Simulation summary

alpha-Al2O3, (Hf_{Al}–La_{Al}) defect complex, charge +2, spin 1/2, about C1 symmetry, nucleus: Al with 6 O at 1.77 to 2.23 Å, 2.23 Å from the atom with the most spin | PBEsol on HSE06 geometries (remark: the isotropic part lacks core polarization) | isotropic ²⁷Al HFCC -11.9 MHz | axial part b of the aluminum-27 hyperfine interaction (A∥ = A_iso + 2b) 0.00 MHz
wurtzite AlN [P63mc], B on Al's site next to interstitial N, charge 0, spin 1/2, about Cs symmetry, nucleus: Al with 4 N at 1.86 to 1.88 Å, 2.93 Å from the atom with the most spin | HSE (remark: the isotropic part lacks core polarization) | isotropic ²⁷Al HFCC -10.3 MHz | axial part b of the aluminum-27 hyperfine interaction (A∥ = A_iso + 2b) 0.51 MHz